Simulation summary

[r2SCAN+U] rhombohedral Cs₃Np₂Cl₉ (R3̄c): energy above the convex hull = 29 meV atom⁻¹, D_calc = 4.12 g cm⁻³